First-principles data

FeRu4Ga3 (space group P4/mmm) / r2SCAN / DOS(E_F) 0.82 per eV per atom
Tl3Ce2VSe6 (space group C2/m) / r²SCAN+rVV10 / DOS(E_F) 1.05 per eV per atom